First-principles data

At the r²SCAN level, Mg3Zn3S2Se2Te2 (space group P1) shows an average distance from Mg to its 4 nearest neighbors of 2.601 Å.